DFT results

Q: What does PET-OMAD-S (machine-learned potential) give for CuGa₂Te₄ [P4̄2m, tetragonal]?
A: The E_form is -0.21 eV per atom.

Task: estimate the HSE06 hybrid DFT result for Cs₂LiCoF₆ [P3̄m1, trigonal] (remark: doubtful: the run may have ended in a false, metastable or unconverged electronic or spin state).
Answer: net spin moment 0.00 μB/atom

Task: estimate the r2SCAN meta-GGA result for K₂NbCl₂Br₄ [C2/m, monoclinic].
Answer: atomic volume 30.3 Å3/atom

Q: What does DFT (PBEsol) give for Rb₂LiNiF₆ [Fm3̄m, cubic] (spins ferromagnetic) (remark: doubtful)?
A: The DOS near E_F (about ±0.4 eV) is 0.284 states/eV per atom and the electron spin polarization in an energy window around E_F is 85.08 %.

Task: estimate the HSE06 hybrid DFT result for Pb4Mg2Se5Te [P-3m1] (+1.2% biaxial strain in the (11-20) plane).
Answer: electron effective mass 0.26 m0

Task: estimate the r2SCAN meta-GGA result for Rh4Sb4SeS3 [R3] (+1.5% biaxial strain in the (0001) plane).
Answer: atomic volume 19.3 Å3/atom

Q: What does GW (G₀W₀@HSE06) give for Ag₂CdSnSTe₃ [P1, triclinic]?
A: The computed band gap is 0.89 eV.

Task: estimate the TM result for HfZr₅O₆ [P6̄2m, hexagonal].
Answer: atomic volume 12.8 Å3/atom

Task: estimate the PET-OMat-S+D3(BJ) (machine-learned potential) result for ZnN₂O₆ [Pa3̄, cubic].
Answer: atomic volume 12.0 Å3/atom

Q: What does HSE12s give for VMoB₃ [Cmcm, orthorhombic] (remark: doubtful: it includes the strain energy of another functional's geometry)?
A: The energy relative to the C2/m ordering is 38.03 meV atom⁻¹.

Q: What does DFT-LDA give for Cd₃SeTe₂ [I4/mmm, tetragonal] (at 3 GPa)?
A: The DOS near E_F (about ±0.2 eV) is 0.386 states/eV per atom.

Task: estimate the DFT-LDA result for MnAu₆Ag₂ [C2/m, monoclinic] (+1.2% biaxial strain in the (100) plane).
Answer: net spin moment 0.47 μB/atom

Task: estimate the rMS-RPBEl result for In₂Al₅P₆As [R3m, rhombohedral].
Answer: hole effective mass (harmonic mean over directions) 0.420 m0

Task: estimate the DFT-LDA result for Ti₃TaRu₃Co [P4mm, tetragonal] (remark: doubtful).
Answer: E_form -0.59 eV per atom

Task: estimate the PET-OMAD-S (machine-learned potential) result for HfNb₄ [C2/m, monoclinic] (on the lattice of TiNb4).
Answer: bulk modulus B_0 159 GPa

Q: What does DFT (PBEsol) give for Pt₂SnGeSe₂ [P2₁, monoclinic] (-4.5% biaxial strain in the (001) plane)?
A: The atomic volume is 18.3 Å3/atom.

Task: estimate the HSE06 hybrid DFT result for Pb₄Sn₃Se₂Te₅ [R3m, rhombohedral] (remark: doubtful: the cell may not be fully relaxed).
Answer: computed minimum direct band gap 0.637 eV

Q: What does PET-MAD-S 1.6 (machine-learned potential) give for NaSrHgBi [F4̄3m, cubic] (-3% biaxial strain in the (001) plane)?
A: The atomic volume is 29.9 Å3/atom.

Task: estimate the r2SCAN meta-GGA result for Mg₂LaZnP₃ [P6₃/mmc, hexagonal].
Answer: E_form -1.00 eV per atom

Task: estimate the HSEsol result for CoPtNi₄Si₆ [Pmm2, orthorhombic].
Answer: DOS near E_F (about ±0.4 eV) 0.140 states/eV per atom

Q: What does r2SCAN meta-GGA give for GaAl4AsSb4 [Imm2] (at 4 GPa)?
A: The atomic volume is 26.4 Å3/atom.

Task: estimate the rev-vdW-DF2 result for H₂MgF₄ [C2/m, monoclinic].
Answer: E_form -2.38 eV per atom

Q: What does AM05 give for In₆Ag₂Ga [P3̄m1, trigonal] (remark: doubtful: it includes the strain energy of another functional's geometry)?
A: The E_form is 0.05 eV per atom.

Task: estimate the DD-r2SCANH result for BeZn₃Se₄ [P4̄3m, cubic] (+1.5% uniaxial strain along [001]).
Answer: computed minimum direct band gap 3.321 eV